Calculations on a 2D sheet of monoclinic W3S5Se (Cm) (thickness 1 layer) with PET-OMAD-S+D3(BJ) (machine-learned potential) yield an energy of formation of -0.8 eV/atom.
With PET-MAD-S 1.6+D3(BJ) (machine-learned potential), we obtain for cubic ordered CdTe0.75Se0.25 (P-43m) an energy of formation of -0.6 eV/atom.
With PET-OMAD-S+D3(BJ) (machine-learned potential), we obtain for a sheet of 3R-WS2 (R3m) (1 layer) an energy of formation of -0.9 eV/atom.
Calculations on L11 PtCu (R-3m) with DFT (PBE) yield an energy of formation of -0.2 eV/atom.
With PBE+D3(BJ), we obtain for a sheet of ZrMo2O8 (P-3m1) (1 layer) an energy of formation of -2.3 eV/atom.
Calculations on Sc5AlN6 (C2/m) with PET-MAD-S 1.6+D3(BJ) (machine-learned potential) yield an energy of formation of -2.1 eV/atom.
Calculations on tetragonal RuIrO4 (P-42_1m) with DFT (PBEsol) yield an energy of formation of -1.0 eV/atom.
Calculations on orthorhombic Ti2CTeSe (Cmcm) with r²SCAN+rVV10 (remark: doubtful: it includes the strain energy of another functional's geometry) yield an energy of formation of -0.7 eV/atom.
Calculations on MgAl2S4 (Pnma) with DFT (PBE) (remark: doubtful: it includes the strain energy of another functional's geometry) yield an energy of formation of -1.2 eV/atom.
Calculations on hexagonal InAu2Bi (P-6m2) with SCAN (remark: doubtful: it includes the strain energy of another functional's geometry) yield an energy of formation of -0.2 eV/atom.
Calculations on trigonal TiSi3O8 (P3m1) with DFT (PBEsol) yield an energy of formation of -2.9 eV/atom.
Calculations on tetragonal ordered Sn0.5Ge0.5S2 (I4_1/a) with PBE+D3(BJ) yield an energy of formation of -0.4 eV/atom.
With DFT-LDA, we obtain for rhombohedral ordered PbS0.6Te0.4 (R-3m) (remark: doubtful: it includes the strain energy of another functional's geometry) an energy of formation of -0.6 eV/atom.
With optB88-vdW, we obtain for InGa2Al3As6 (Cm) (remark: doubtful: it includes the strain energy of another functional's geometry) an energy of formation of -0.4 eV/atom.
With DFT (PBEsol), we obtain for monoclinic Pd3Pt3Si2Ge (Pm) an energy of formation of -0.7 eV/atom.
With DFT (PBE), we obtain for Cs2AgGaCl6 (P-3m1) an energy of formation of -1.4 eV/atom.
With DFT (PBE), we obtain for triclinic ordered Ga2Al0.5In0.5ScO6 (P1) (remark: doubtful: it includes the strain energy of another functional's geometry) an energy of formation of -2.3 eV/atom.
Calculations on cubic ordered CoSi0.75Ge0.25 (Im-3m) with DFT (PBEsol) yield an energy of formation of -0.4 eV/atom.
With DFT (PBE), we obtain for monoclinic Zr2Ti2NbN5 (C2/m) an energy of formation of -1.6 eV/atom.
Calculations on orthorhombic ScAlNb2O8 (C222) with r2SCAN meta-GGA yield an energy of formation of -3.2 eV/atom.
Calculations on monoclinic In4Ga2P3As3 (Cm) with WC (remark: doubtful: it includes the strain energy of another functional's geometry) yield an energy of formation of -0.2 eV/atom.
With vdW-DF, we obtain for ZnMn2Se4 (Fd-3m) (remark: doubtful: it includes the strain energy of another functional's geometry) an energy of formation of -0.5 eV/atom.
Calculations on RbAu (Pm-3m) with MACE-MPA-0 (machine-learned potential) yield an energy of formation of -0.3 eV/atom.
Calculations on trigonal InGaAlP3 (P3m1) with DFT (PBEsol) yield an energy of formation of -0.4 eV/atom.
Calculations on orthorhombic ordered Si0.5Ge0.3Sn0.2 (Imm2) with DFT (PBEsol) yield an energy of formation of 0.1 eV/atom.
With DFT (PBEsol), we obtain for tetragonal ordered AlAs0.125P0.375Sb0.5 (I-4m2) an energy of formation of -0.3 eV/atom.
With MACE-MPA-0 (machine-learned potential), we obtain for rhombohedral Ag4Al (R-3m) an energy of formation of 0.0 eV/atom.
When NbGe2 (P6222) is measured, the formation enthalpy is -20.8 kcal/mol (298 K). Calculations on CrSi2-type NbGe2 with DFT (PBE) yield an energy of formation of -0.4 eV/atom.
With SCAN, we obtain for monoclinic ordered Si0.5Sn0.375Ge0.125 (Pm) (remark: doubtful: it includes the strain energy of another functional's geometry) an energy of formation of 0.2 eV/atom.
Calculations on In4Al3GaN8 (Pm) with DFT (PBEsol) (remark: doubtful: it includes the strain energy of another functional's geometry) yield an energy of formation of -0.5 eV/atom.
In the lab, GeS (Pnma) shows a formation enthalpy of -69 kJ/mol (orthorhombic). Calculations on alpha-GeS with DFT-LDA yield an energy of formation of -0.4 eV/atom.
Calculations on pyrite-type PtBi2 (Pa-3) with DFT (PBE) yield an energy of formation of -0.2 eV/atom.